bare (100) face of TiN vs. amorphous SiO2 with 4.1 OH per nm², initial uptake of bis(cyclopentadienyl)dihydridomolybdenum after the inhibitor acetylacetone (enol) (100 Pa; a full layer wherever it stays), precursor pressure at the surface 10 Pa | transition-state theory on optB88-vdW//r2SCAN+rVV10 (no better than guessing on published processes) (remark: r2SCAN+rVV10 missed its lab check on sticking probabilities; first steps on ideal surfaces, not a film's selectivity; one patch of a glass that a learned potential made; the limits are for a further step that takes 1 s or no time; the slab has a lower form; this approach missed its lab check on selectivity; uptake on SiO2 may be too high; uptake on TiN(100) may be too low) | lower bound on log₁₀(r_TiN(100)/r_SiO2) at 150 °C -60.3 | lower bound on log₁₀(r_TiN(100)/r_SiO2) at 250 °C -48.6 | upper limit of the common logarithm of the ratio of the uptake rate on the (100) surface of TiN to that on SiO2 at 150 °C -57.4 | upper limit of the common logarithm of the ratio of the uptake rate on the (100) surface of TiN to that on SiO2 at 250 °C -46.5